LDA predicts that Li7TaO6 [R3] has a computed largest spacing between adjacent energy levels near the Fermi level of 4.443 eV and a computed E_gap (HOMO-LUMO) of 4.443 eV.

HSE06 predicts that a neutral Li interstitial (Li_i) in Zr3Ni4Sb2As2 [Fmm2, orthorhombic] (vs. pure elements, 33 atoms/cell) (remark: doubtful: it includes the strain energy of another functional's geometry) has a formation energy E_f of -1.21 eV.

PBEsol predicts that ordered Hf0.5Ti0.5Ge2 [Amm2, orthorhombic] has a DOS near EF (about ±0.2 eV) of 0.326 states/eV per atom.

HSE06 gives Ti2TaNbN4 [I4/mmm, tetragonal] a DOS near EF (about ±0.2 eV) of 0.360 states/eV per atom.

LDA predicts that the Ti2ZrMoC4(11-20) surface [R3m, rhombohedral] (film thickness 7.8 Å) has a workfunction of 3.67 eV.

AM05 predicts that W replacing Hf (WHf) in HfFe4Al [F-43m, cubic] (substituted fraction x = 1/4) (remark: doubtful: it includes the strain energy of another functional's geometry) has a substitutional energy of 1.38 eV.

r²SCAN predicts that the (001) surface of ScSbO4 [P21/c] (10.5 Å film) has a conduction band minimum below the vacuum level of 4.41 eV.

PBEsol gives the Ti4Ru5Ge(110) surface [P4/mmm, tetragonal] (film thickness 8.6 Å) a surface energy σ of 2.47 J/m^2.